Calculated properties

HSEsol gives CaLaAgCu (F-43m) a density of states within about 0.2 eV of the Fermi energy of 0.723 states/eV per atom and a Fermi velocity averaged over the Fermi surface of 4.694 10⁵ m/s.
WC predicts that WRh7 (Fm-3m) has a density of states within about 0.2 eV of the Fermi energy of 0.933 states/eV per atom.
r2SCAN+D3(BJ) predicts that TaBSe (R-3m) has a density of states within about 0.2 eV of the Fermi energy of 0.171 states/eV per atom.
WC predicts that SrScAs (P4/nmm) has a density of states within about 0.2 eV of the Fermi energy of 0.934 states/eV per atom.
optB88-vdW predicts that rock-salt ZnS (Fm-3m) has a density of states within about 0.2 eV of the Fermi energy of 0.267 states/eV per atom and a Fermi velocity averaged over the Fermi surface of 3.400 10⁵ m/s.
HISS gives TiMoN (P4/nmm) a density of states within about 0.2 eV of the Fermi energy of 0.341 states/eV per atom.
LAK gives BaIrRhC2 (I-4m2) a density of states within about 0.2 eV of the Fermi energy of 0.182 states/eV per atom.
HISS+SOC gives CoPtW2P4 (P-3m1) a density of states within about 0.2 eV of the Fermi energy of 0.217 states/eV per atom.
DFT-r2SCAN predicts that LaIrSn3 (I4mm) has a density of states within about 0.2 eV of the Fermi energy of 0.319 states/eV per atom, a direction-averaged Drude plasma frequency of 3.299 eV, an in-plane Drude plasma frequency of 3.157 eV, a ħω_p,c of 3.566 eV, a product of resistivity and electron mean free path, averaged over directions of 27.07 10⁻¹⁶ Ω m² and a bulk resistivity × MFP, basal plane of 31.14 10⁻¹⁶ Ω m².
DFT (LDA) predicts that ScTaP2 (P4/mmm) has a density of states within about 0.2 eV of the Fermi energy of 0.503 states/eV per atom and a Fermi velocity averaged over the Fermi surface of 6.657 10⁵ m/s.
WC predicts that Zr2Ti2PbSb (I4mm) has a density of states within about 0.2 eV of the Fermi energy of 0.882 states/eV per atom.
r2SCAN+SOC predicts that NbZrN (P4/nmm) (cell parameters taken from NbMoN) has a density of states within about 0.2 eV of the Fermi energy of 0.662 states/eV per atom.
DFT (LDA) gives HgBiOTe (Cmme) (under 1.5 GPa) a density of states within about 0.2 eV of the Fermi energy of 0.624 states/eV per atom.
HSE12s predicts that TaVPt6 (Cmmm) has a density of states within about 0.2 eV of the Fermi energy of 0.366 states/eV per atom, a spin polarization near EF of 5.11 % and a maximum spin magnetic moment on a single atom of 1.994 μB.
DFT-PBEsol gives Ta3NbW4 (P4/mmm) a density of states within about 0.2 eV of the Fermi energy of 0.687 states/eV per atom, a Hill-averaged shear modulus GH of 80.71 GPa, an E_Hill of 219.4 GPa, a C11 of 388.9 GPa, a C12 of 195.8 GPa and a C13 of 194.4 GPa.
DFT-HSE06 predicts that NbRu4Zn2Ge (P4/mmm) has a density of states within about 0.2 eV of the Fermi energy of 0.466 states/eV per atom.
optB88-vdW gives In3NAs2 (P3m1) (under biaxial strain of +1% in the (10-10) plane) a density of states within about 0.2 eV of the Fermi energy of 0.136 states/eV per atom.
DFT-r2SCAN predicts that Ca2Li3 (P-3m1) has a density of states within about 0.2 eV of the Fermi energy of 0.770 states/eV per atom, a direction-averaged Drude plasma frequency of 5.170 eV, an in-plane Drude plasma frequency of 5.460 eV, a ħω_p,c of 4.533 eV, a product of resistivity and electron mean free path, averaged over directions of 12.43 10⁻¹⁶ Ω m² and a bulk resistivity × MFP, basal plane of 11.56 10⁻¹⁶ Ω m².
DFT-PBEsol gives Ga3B2P3Sb2 (R3m) (under biaxial strain of +1% in the (0001) plane) a density of states within about 0.2 eV of the Fermi energy of 0.116 states/eV per atom, an elastic strain energy of 1.885 meV atom⁻¹ and a mean in-plane normal stress in the tension-positive convention of 1.520 GPa.
HSEsol gives MoCoRh5Pb (Pmmm) (cell parameters taken from MoCoRh5Ga) a density of states within about 0.2 eV of the Fermi energy of 0.418 states/eV per atom.
DFT-PBEsol predicts that BaPdCuGa (R3m) (under biaxial strain of -1.5% in the (0001) plane) has a density of states within about 0.2 eV of the Fermi energy of 0.629 states/eV per atom, a Fermi velocity averaged over the Fermi surface of 5.102 10⁵ m/s and a mean in-plane normal stress in the tension-positive convention of -2.385 GPa.
DFT-r2SCAN predicts that La2MnCoSi6 (Amm2) (under biaxial strain of -2.25% in the (001) plane) has a density of states within about 0.2 eV of the Fermi energy of 0.409 states/eV per atom, an elastic strain energy of 12.11 meV atom⁻¹ and a mean in-plane normal stress in the tension-positive convention of -5.162 GPa.
DFT-PBEsol gives Cu3PSe4 (P-43m) a density of states within about 0.2 eV of the Fermi energy of 0.330 states/eV per atom.
optB88-vdW gives SrAuP (P-6m2) a density of states within about 0.2 eV of the Fermi energy of 0.104 states/eV per atom.
DFT-HSE06 gives YCu3As2 (P-3m1) (cell parameters taken from YCu3P2) a density of states within about 0.2 eV of the Fermi energy of 0.046 states/eV per atom.
MS1 gives YZnGa (P63mc) (under 4 GPa) a density of states within about 0.2 eV of the Fermi energy of 0.181 states/eV per atom.
vdW-DF gives CaHfTiPt2 (I-4m2) a density of states within about 0.2 eV of the Fermi energy of 0.670 states/eV per atom.
r2SCAN-L gives WMoSi2C4 (P3m1) a density of states within about 0.2 eV of the Fermi energy of 0.410 states/eV per atom.
DFT (LDA) predicts that TiCuB (Cmcm) (under biaxial strain of -1.5% in the (001) plane) has a density of states within about 0.2 eV of the Fermi energy of 0.354 states/eV per atom, an elastic strain energy of 6.185 meV atom⁻¹ and a mean in-plane normal stress in the tension-positive convention of -6.559 GPa.
HISS gives TaW3B4 (Pmm2) a density of states within about 0.2 eV of the Fermi energy of 0.291 states/eV per atom.
HISS gives MoPt2 (Immm) (+1.6% biaxial strain in the (100) plane, other dimensions held) a density of states within about 0.2 eV of the Fermi energy of 0.474 states/eV per atom, a Fermi velocity averaged over the Fermi surface of 6.730 10⁵ m/s, an elastic strain energy of 17.51 meV atom⁻¹ and a mean in-plane normal stress in the tension-positive convention of 11.41 GPa.
DFT-r2SCAN predicts that SiSn (P3m1) (under biaxial strain of +1.2% in the (10-10) plane) has a density of states within about 0.2 eV of the Fermi energy of 0.143 states/eV per atom, a direction-averaged Drude plasma frequency of 1.567 eV, a product of resistivity and electron mean free path, averaged over directions of 110.6 10⁻¹⁶ Ω m², an elastic strain energy of 2.658 meV atom⁻¹ and a mean in-plane normal stress in the tension-positive convention of 1.312 GPa.